First-principles data

spin-polarised G0W0 from HSE06 (with r²SCAN+U's spin-orbit coupling added) predicts that mercury nickel oxide (HgNi3O4) (P-3m1) (start: HSE06) has a QP band gap Eg (G0W0/HSE06, with SOC) of 1.82 eV, a conduction band edge spin splitting (HSE06+G0W0 with SOC) of 0.00 eV and an offset of the lowest unoccupied d level above the conduction band edge from HSE06-based G₀W₀ including spin-orbit coupling of 3.68 eV.

spin-polarised G0W0 from HSE06 (with PBEsol+U's spin-orbit coupling added) predicts that iron molybdenum oxide (Fe3Mo5O12) (P1) (start: HSE06) has a QP band gap Eg (G0W0/HSE06, with SOC) of 1.53 eV, a conduction band edge spin splitting (HSE06+G0W0 with SOC) of 1.09 eV and an offset of the lowest unoccupied d level above the conduction band edge from HSE06-based G₀W₀ including spin-orbit coupling of 0.00 eV.

spin-polarised G0W0 from HSE06 (with r²SCAN+U's spin-orbit coupling added) gives Sc2MoN3 (C222) (start: HSE06) a QP band gap Eg (G0W0/HSE06, with SOC) of 0.87 eV, a conduction band edge spin splitting (HSE06+G0W0 with SOC) of 0.00 eV and an offset of the lowest unoccupied d level above the conduction band edge from HSE06-based G₀W₀ including spin-orbit coupling of 0.00 eV.

spin-polarised G0W0 from HSE06 (with PBEsol+U's spin-orbit coupling added) gives iron molybdenum oxide (FeMo3O6) (Pc) (start: HSE06) a QP band gap Eg (G0W0/HSE06, with SOC) of 1.57 eV, a conduction band edge spin splitting (HSE06+G0W0 with SOC) of 1.07 eV and an offset of the lowest unoccupied d level above the conduction band edge from HSE06-based G₀W₀ including spin-orbit coupling of 0.00 eV.

spin-polarised G0W0 from HSE06 (with r²SCAN+U's spin-orbit coupling added) predicts that sodium copper oxide (Na4CuO3) (Cm) (start: HSE06) has a QP band gap Eg (G0W0/HSE06, with SOC) of 4.10 eV, a conduction band edge spin splitting (HSE06+G0W0 with SOC) of 0.00 eV and an offset of the lowest unoccupied d level above the conduction band edge from HSE06-based G₀W₀ including spin-orbit coupling of 0.07 eV.

spin-polarised G0W0 from HSE06 (with r²SCAN+U's spin-orbit coupling added) gives copper zinc oxide (Cu2ZnO4) (Fd-3m) (start: HSE06) a QP band gap Eg (G0W0/HSE06, with SOC) of 2.26 eV, a conduction band edge spin splitting (HSE06+G0W0 with SOC) of 2.82 eV and an offset of the lowest unoccupied d level above the conduction band edge from HSE06-based G₀W₀ including spin-orbit coupling of 0.00 eV.

spin-polarised G0W0 from HSE06 (with r²SCAN+U's spin-orbit coupling added) gives iron vanadium oxide (FeVO3) (R-3) (start: HSE06) a QP band gap Eg (G0W0/HSE06, with SOC) of 1.66 eV, a conduction band edge spin splitting (HSE06+G0W0 with SOC) of 1.88 eV and an offset of the lowest unoccupied d level above the conduction band edge from HSE06-based G₀W₀ including spin-orbit coupling of 0.00 eV.

spin-polarised G0W0 from HSE06 (with r²SCAN+U's spin-orbit coupling added) gives CuMnAsO4 (Cmcm) (start: HSE06) a QP band gap Eg (G0W0/HSE06, with SOC) of 2.38 eV, a conduction band edge spin splitting (HSE06+G0W0 with SOC) of 0.00 eV and an offset of the lowest unoccupied d level above the conduction band edge from HSE06-based G₀W₀ including spin-orbit coupling of 2.79 eV.